Relaxed structures from a DFT study of Al on Si's site at the Si core of the Lomer edge dislocation in SiC (F-43m)

They can include metastable forms and reference structures, such as a clean host or a free molecule. Learned potentials proposed many of the starting structures, and made any amorphous part.

The defect in the dipole's cell (AlC280Si279, charge +1), relaxed in r2SCAN:
560
Lattice="15.3561 -15.482 -1.5404 15.3562 15.482 1.5401 0 0 12.3218" pbc="T T T"
Si 15.316 -13.822 0.001
C 13.913 -12.656 0.001
C 16.965 -12.729 0.001
Si 15.75 -9.399 0.001
Si 18.829 -9.442 0.001
Si 12.739 -9.322 0.001
Si 9.729 -9.208 0.001
C 20.434 -8.358 -0.001
C 14.276 -8.267 0
C 17.312 -8.304 0.001
C 8.187 -8.194 0
C 11.27 -8.208 0
Si 6.646 -5.16 0
Si 9.726 -5.159 0
Si 12.735 -5.07 -0.001
Si 15.731 -4.988 -0.001
Si 18.821 -4.951 -0.001
Si 21.966 -4.883 -0.001
Si 25.121 -4.882 0
C 8.185 -4.176 -0.001
C 5.171 -4.06 0.001
C 11.197 -4.055 -0.001
C 14.163 -3.903 -0.001
C 17.214 -3.86 -0.001
C 20.339 -3.792 -0.001
C 26.748 -3.791 0.001
C 23.543 -3.694 0
Si 7.014 -1.043 0.011
Si 9.329 -1.029 -0.001
Si 4.192 -0.671 0.011
Si 12.186 -0.668 -0.001
Si 1.133 -0.58 0.001
Si 15.244 -0.58 -0.001
Si 18.352 -0.517 -0.001
Si 28.734 -0.518 0.001
Si 21.548 -0.368 -0.001
Si 25.537 -0.368 0.001
C 5.858 0.337 0.062
C 15.067 -14.907 1.541
Si 14.075 -11.567 1.541
Si 17.128 -11.634 1.541
C 18.76 -10.563 1.541
C 15.664 -10.493 1.54
C 12.676 -10.377 1.54
Si 8.187 -7.182 1.54
Si 11.274 -7.187 1.54
Si 14.289 -7.197 1.54
Si 17.326 -7.192 1.541
Si 20.437 -7.208 1.539
Si 23.543 -7.212 1.54
C 6.638 -6.176 1.54
C 9.734 -6.176 1.54
C 12.778 -6.118 1.539
C 15.787 -6.082 1.54
C 18.867 -6.077 1.539
C 21.988 -6.037 1.54
Si 8.188 -3.178 1.542
Si 5.245 -3.022 1.543
Si 11.123 -3.013 1.539
Si 14.037 -2.818 1.539
Si 17.094 -2.759 1.539
Si 20.255 -2.669 1.539
Si 26.831 -2.669 1.541
Si 23.542 -2.54 1.54
C 6.768 -2.064 1.55
C 9.601 -2.045 1.538
C 3.92 -1.764 1.546
C 12.443 -1.753 1.539
C 15.463 -1.668 1.539
C 18.558 -1.611 1.539
C 28.527 -1.611 1.541
C 21.77 -1.481 1.54
C 25.315 -1.481 1.541
Si 6.218 1.413 1.539
Si 10.129 1.442 1.539
Si 3.054 1.597 1.539
Si 13.321 1.601 1.539
Si 16.414 1.662 1.539
Si 19.437 1.756 1.539
Si 27.649 1.754 1.541
Si 22.254 2.081 1.54
Si 24.832 2.081 1.541
C 8.204 2.408 1.538
C 4.772 2.651 1.543
C 11.596 2.655 1.54
C 14.763 2.755 1.54
C 17.816 2.828 1.54
C 20.702 3.045 1.54
C 26.384 3.045 1.541
C 23.543 3.32 1.54
Si 6.626 5.934 1.535
Si 9.76 5.95 1.542
Si 12.904 6.041 1.541
Si 15.982 6.083 1.54
Si 18.991 6.161 1.54
Si 22.001 6.274 1.54
C 8.189 7.108 1.54
C 11.304 7.134 1.543
C 14.419 7.177 1.541
C 17.454 7.215 1.541
C 20.46 7.274 1.54
Si 18.991 10.407 1.541
Si 12.91 10.533 1.541
Si 15.998 10.492 1.541
C 14.516 11.623 1.541
C 17.564 11.576 1.541
Si 15.317 -13.822 3.082
C 13.915 -12.655 3.081
C 16.968 -12.729 3.081
Si 15.75 -9.399 3.08
Si 18.83 -9.444 3.08
Si 12.739 -9.322 3.081
Si 9.729 -9.208 3.081
C 20.433 -8.357 3.08
C 14.277 -8.267 3.08
C 17.313 -8.306 3.08
C 8.187 -8.195 3.08
C 11.271 -8.208 3.08
Si 6.647 -5.162 3.081
Si 9.729 -5.162 3.081
Si 12.736 -5.071 3.08
Si 15.731 -4.988 3.08
Si 18.822 -4.951 3.08
Si 21.966 -4.883 3.08
Si 25.12 -4.882 3.081
C 8.188 -4.181 3.083
C 5.171 -4.064 3.083
C 11.198 -4.056 3.079
C 14.163 -3.903 3.079
C 17.214 -3.86 3.079
C 20.339 -3.792 3.08
C 26.747 -3.791 3.081
C 23.543 -3.694 3.08
Si 7.032 -1.046 3.083
Si 9.336 -1.039 3.08
Si 4.181 -0.681 3.083
Si 12.19 -0.673 3.08
Si 1.129 -0.583 3.081
Si 15.245 -0.581 3.079
Si 18.352 -0.517 3.079
Si 28.733 -0.518 3.082
Si 21.548 -0.367 3.08
Si 25.537 -0.368 3.081
C 5.898 0.376 3.095
C 10.472 0.38 3.08
C 2.799 0.515 3.082
C 13.573 0.517 3.08
C 16.663 0.576 3.079
C 19.76 0.672 3.08
C 27.326 0.672 3.081
C 22.725 1.067 3.08
C 24.36 1.066 3.081
Si 8.191 3.574 3.076
Si 4.911 3.757 3.079
Si 11.466 3.762 3.08
Si 14.605 3.849 3.08
Si 17.655 3.916 3.079
Si 20.608 4.097 3.08
Si 26.478 4.096 3.081
Si 23.543 4.285 3.081
C 6.598 4.777 3.079
C 9.781 4.784 3.081
C 12.971 4.92 3.081
C 16.066 4.99 3.08
C 19.054 5.106 3.08
C 22.013 5.268 3.08
C 25.074 5.268 3.081
Si 11.297 8.279 3.082
Si 14.404 8.288 3.081
Si 17.44 8.283 3.081
Si 20.455 8.295 3.08
C 9.742 9.446 3.081
C 12.865 9.409 3.082
C 15.942 9.399 3.081
C 18.949 9.361 3.081
Si 14.635 12.723 3.082
Si 17.689 12.657 3.084
C 16.265 13.814 3.081
C 15.067 -14.907 4.622
Si 14.075 -11.567 4.622
Si 17.128 -11.634 4.621
C 18.76 -10.563 4.62
C 15.664 -10.493 4.62
C 12.676 -10.377 4.621
Si 8.187 -7.183 4.621
Si 11.275 -7.188 4.621
Si 14.289 -7.197 4.62
Si 17.326 -7.192 4.619
Si 20.437 -7.208 4.621
Si 23.543 -7.212 4.621
C 6.639 -6.177 4.621
C 9.736 -6.178 4.621
C 12.779 -6.118 4.62
C 15.787 -6.082 4.619
C 18.868 -6.077 4.62
C 21.988 -6.038 4.62
Si 8.188 -3.176 4.621
Si 5.247 -3.022 4.622
Si 11.124 -3.015 4.62
Si 14.038 -2.819 4.62
Si 17.095 -2.759 4.62
Si 20.255 -2.669 4.62
Si 26.83 -2.669 4.621
Si 23.542 -2.54 4.621
C 6.767 -2.055 4.622
C 9.602 -2.048 4.621
C 3.926 -1.761 4.622
C 12.443 -1.755 4.62
C 15.463 -1.668 4.619
C 18.558 -1.611 4.62
C 28.528 -1.612 4.622
C 21.77 -1.481 4.62
C 25.316 -1.481 4.621
Si 6.242 1.434 4.622
Si 10.132 1.439 4.621
Si 3.056 1.597 4.622
Si 13.321 1.6 4.62
Si 16.413 1.662 4.619
Si 19.437 1.756 4.619
Si 27.649 1.755 4.622
Si 22.254 2.082 4.62
Si 24.832 2.081 4.622
C 8.19 2.408 4.621
C 4.781 2.652 4.621
C 11.593 2.654 4.62
C 14.762 2.755 4.62
C 17.816 2.828 4.62
C 20.702 3.046 4.62
C 26.384 3.045 4.621
C 23.543 3.32 4.621
Si 6.624 5.94 4.621
Si 9.754 5.944 4.621
Si 12.901 6.039 4.621
Si 15.98 6.083 4.62
Si 18.991 6.161 4.62
Si 22.001 6.274 4.62
C 8.187 7.108 4.621
C 11.3 7.13 4.621
C 14.416 7.176 4.621
C 17.453 7.214 4.621
C 20.46 7.274 4.621
Si 18.991 10.405 4.622
Si 12.91 10.533 4.622
Si 15.996 10.49 4.622
C 14.515 11.623 4.622
C 17.561 11.572 4.623
C 5.897 0.376 6.148
Si 15.316 -13.822 6.162
C 13.913 -12.655 6.161
C 16.965 -12.729 6.161
Si 15.75 -9.398 6.16
Si 18.829 -9.442 6.159
Si 12.739 -9.322 6.162
Si 9.729 -9.208 6.161
C 20.434 -8.358 6.161
C 14.276 -8.266 6.16
C 17.312 -8.304 6.158
C 8.187 -8.194 6.162
C 11.271 -8.208 6.162
Si 6.647 -5.162 6.161
Si 9.729 -5.162 6.161
Si 12.736 -5.071 6.161
Si 15.731 -4.989 6.16
Si 18.821 -4.951 6.16
Si 21.966 -4.883 6.161
Si 25.12 -4.882 6.161
C 8.188 -4.181 6.161
C 5.171 -4.064 6.161
C 11.198 -4.056 6.162
C 14.164 -3.904 6.16
C 17.214 -3.86 6.16
C 20.339 -3.792 6.16
C 26.747 -3.791 6.161
C 23.543 -3.694 6.161
Si 7.031 -1.046 6.162
Si 9.336 -1.039 6.162
Si 4.181 -0.681 6.161
Si 12.19 -0.673 6.161
Si 1.129 -0.583 6.163
Si 15.245 -0.581 6.16
Si 18.352 -0.517 6.16
Si 28.733 -0.518 6.162
Si 21.548 -0.368 6.16
Si 25.537 -0.368 6.162
C 10.473 0.38 6.161
C 2.799 0.515 6.161
C 13.573 0.517 6.16
C 16.663 0.577 6.16
C 19.76 0.672 6.16
C 27.326 0.672 6.162
C 22.726 1.067 6.16
C 24.36 1.066 6.161
Si 8.191 3.574 6.165
Si 4.911 3.757 6.163
Si 11.466 3.762 6.162
Si 14.605 3.85 6.16
Si 17.655 3.916 6.16
Si 20.608 4.097 6.16
Si 26.478 4.097 6.162
Si 23.543 4.285 6.161
C 6.598 4.777 6.162
C 9.781 4.784 6.16
C 12.971 4.92 6.161
C 16.066 4.99 6.161
C 19.054 5.106 6.161
C 22.013 5.269 6.161
C 25.074 5.269 6.161
Si 11.297 8.279 6.16
Si 14.404 8.288 6.161
Si 17.439 8.282 6.161
Si 20.455 8.294 6.161
C 9.742 9.446 6.161
C 12.864 9.408 6.161
C 15.941 9.397 6.162
C 18.949 9.359 6.162
Si 14.635 12.722 6.162
Si 17.689 12.656 6.162
C 16.266 13.813 6.162
C 15.064 -14.907 7.702
Si 14.074 -11.568 7.702
Si 17.127 -11.635 7.702
C 18.753 -10.555 7.694
C 15.661 -10.492 7.701
C 12.675 -10.377 7.702
Si 8.187 -7.182 7.702
Si 11.274 -7.187 7.702
Si 14.289 -7.197 7.701
Si 17.326 -7.194 7.7
Si 20.437 -7.209 7.702
Si 23.545 -7.212 7.702
C 6.639 -6.176 7.702
C 9.735 -6.176 7.702
C 12.778 -6.118 7.701
C 15.787 -6.082 7.7
C 18.867 -6.077 7.701
C 21.988 -6.038 7.701
Si 8.188 -3.177 7.701
Si 5.244 -3.023 7.7
Si 11.123 -3.012 7.702
Si 14.037 -2.818 7.701
Si 17.094 -2.759 7.7
Si 20.255 -2.669 7.7
Si 26.831 -2.669 7.702
Si 23.543 -2.541 7.701
C 6.768 -2.064 7.695
C 9.601 -2.045 7.704
C 3.919 -1.764 7.697
C 12.443 -1.753 7.701
C 15.463 -1.668 7.7
C 18.558 -1.611 7.7
C 28.527 -1.612 7.702
C 21.77 -1.481 7.7
C 25.316 -1.481 7.702
Si 6.218 1.413 7.704
Si 10.13 1.442 7.703
Si 3.054 1.597 7.704
Si 13.321 1.601 7.701
Si 16.414 1.662 7.7
Si 19.437 1.756 7.7
Si 27.649 1.754 7.702
Si 22.254 2.081 7.7
Si 24.832 2.081 7.702
C 8.204 2.408 7.704
C 4.772 2.651 7.7
C 11.596 2.655 7.701
C 14.763 2.755 7.701
C 17.816 2.828 7.7
C 20.702 3.045 7.701
C 26.384 3.045 7.702
C 23.543 3.32 7.701
Si 6.626 5.934 7.707
Si 9.76 5.95 7.7
Si 12.904 6.041 7.701
Si 15.981 6.083 7.701
Si 18.991 6.161 7.701
Si 22.001 6.274 7.701
C 8.189 7.108 7.702
C 11.304 7.134 7.699
C 14.418 7.177 7.701
C 17.454 7.215 7.702
C 20.46 7.274 7.702
Si 18.99 10.405 7.701
Si 12.91 10.533 7.702
Si 15.996 10.49 7.701
C 14.515 11.622 7.702
C 17.561 11.572 7.701
Si 15.315 -13.822 9.243
C 13.909 -12.656 9.242
C 16.952 -12.731 9.242
Si 15.75 -9.399 9.241
Si 18.829 -9.445 9.241
Si 12.739 -9.322 9.242
Si 9.729 -9.208 9.242
C 20.434 -8.358 9.241
C 14.276 -8.267 9.241
C 17.312 -8.305 9.241
C 8.187 -8.194 9.242
C 11.27 -8.208 9.242
Si 6.646 -5.16 9.242
Si 9.726 -5.159 9.243
Si 12.735 -5.07 9.241
Si 15.731 -4.988 9.241
Si 18.821 -4.951 9.241
Si 21.966 -4.883 9.241
Si 25.121 -4.882 9.241
C 8.185 -4.176 9.243
C 5.171 -4.06 9.243
C 11.197 -4.055 9.242
C 14.163 -3.903 9.241
C 17.214 -3.86 9.24
C 20.339 -3.792 9.241
C 26.748 -3.791 9.242
C 23.543 -3.694 9.241
Si 7.014 -1.043 9.232
Si 9.328 -1.029 9.244
Si 4.193 -0.671 9.232
Si 12.186 -0.668 9.242
Si 1.133 -0.58 9.243
Si 15.243 -0.58 9.24
Si 18.352 -0.517 9.24
Si 28.734 -0.518 9.242
Si 21.548 -0.368 9.24
Si 25.537 -0.368 9.242
C 5.857 0.337 9.181
C 10.472 0.386 9.245
C 2.793 0.517 9.243
C 13.574 0.518 9.241
C 16.663 0.577 9.24
C 19.76 0.672 9.24
C 27.325 0.671 9.242
C 22.726 1.067 9.24
C 24.36 1.066 9.242
Si 11.474 3.765 9.242
Si 14.608 3.85 9.241
Si 17.657 3.916 9.24
Si 20.609 4.097 9.24
Si 26.478 4.096 9.242
Si 23.543 4.284 9.241
C 6.604 4.769 9.247
C 9.797 4.798 9.234
C 12.978 4.923 9.24
C 16.069 4.991 9.241
C 19.056 5.106 9.241
C 22.014 5.269 9.241
C 25.074 5.269 9.242
Si 11.298 8.279 9.241
Si 14.405 8.288 9.242
Si 17.44 8.283 9.242
Si 20.455 8.295 9.241
C 9.743 9.446 9.241
C 12.865 9.408 9.242
C 15.942 9.399 9.242
C 18.95 9.361 9.243
Si 14.635 12.723 9.242
Si 17.689 12.657 9.24
C 16.265 13.814 9.243
Si 8.227 3.575 9.252
Si 4.9 3.749 9.254
C 15.064 -14.907 10.783
Si 14.074 -11.568 10.783
Si 17.127 -11.635 10.781
C 18.753 -10.555 10.788
C 15.661 -10.492 10.782
C 12.675 -10.377 10.782
Si 8.187 -7.182 10.782
Si 11.274 -7.187 10.782
Si 14.289 -7.197 10.781
Si 17.326 -7.194 10.781
Si 20.437 -7.209 10.78
Si 23.545 -7.212 10.781
C 6.638 -6.176 10.782
C 9.734 -6.176 10.782
C 12.778 -6.118 10.781
C 15.787 -6.082 10.781
C 18.867 -6.077 10.781
C 21.988 -6.038 10.781
Si 8.183 -3.168 10.782
Si 5.244 -3.016 10.783
Si 11.121 -3.01 10.781
Si 14.036 -2.818 10.781
Si 17.094 -2.759 10.78
Si 20.255 -2.669 10.781
Si 26.831 -2.669 10.782
Si 23.543 -2.541 10.781
C 6.763 -2.047 10.783
C 9.599 -2.041 10.782
C 3.926 -1.751 10.782
C 12.442 -1.752 10.781
C 15.462 -1.667 10.78
C 18.558 -1.611 10.78
C 28.528 -1.611 10.783
C 21.77 -1.481 10.781
C 25.316 -1.481 10.782
Al 6.317 1.452 10.782
Si 10.131 1.472 10.782
Si 3.067 1.612 10.783
Si 13.324 1.606 10.781
Si 16.416 1.662 10.78
Si 19.438 1.756 10.78
Si 27.647 1.754 10.783
Si 22.254 2.081 10.781
Si 24.831 2.08 10.782
C 8.322 2.436 10.782
C 4.707 2.683 10.782
C 11.616 2.657 10.781
C 14.769 2.756 10.781
C 17.819 2.828 10.781
C 20.703 3.046 10.781
C 26.382 3.045 10.782
C 23.543 3.32 10.782
Si 6.627 5.934 10.782
Si 9.762 5.949 10.782
Si 12.905 6.041 10.782
Si 15.983 6.083 10.782
Si 18.992 6.161 10.781
Si 22.001 6.274 10.781
C 8.19 7.109 10.782
C 11.305 7.134 10.782
C 14.42 7.178 10.782
C 17.454 7.215 10.782
C 20.46 7.274 10.782
Si 18.991 10.407 10.783
Si 12.911 10.533 10.782
Si 15.998 10.492 10.783
C 14.516 11.623 10.783
C 17.564 11.576 10.783
C 10.471 0.387 12.319
C 2.793 0.517 12.322
C 13.574 0.519 12.321
C 16.663 0.577 12.321
C 19.76 0.672 12.321
C 27.325 0.671 12.323
C 22.726 1.067 12.321
C 24.36 1.066 12.323
Si 8.227 3.575 12.311
Si 4.901 3.748 12.31
Si 11.475 3.765 12.321
Si 14.608 3.85 12.321
Si 17.657 3.916 12.321
Si 20.608 4.097 12.321
Si 26.478 4.096 12.323
Si 23.543 4.284 12.322
C 6.604 4.769 12.317
C 9.797 4.798 12.329
C 12.978 4.923 12.323
C 16.069 4.991 12.322
C 19.055 5.106 12.322
C 22.014 5.269 12.322
C 25.074 5.269 12.322
Si 11.298 8.279 12.323
Si 14.405 8.289 12.323
Si 17.441 8.283 12.322
Si 20.455 8.295 12.322
C 9.743 9.446 12.322
C 12.866 9.409 12.323
C 15.943 9.399 12.323
C 18.95 9.362 12.323
Si 14.636 12.723 12.323
Si 17.694 12.663 12.323
C 16.266 13.815 12.323
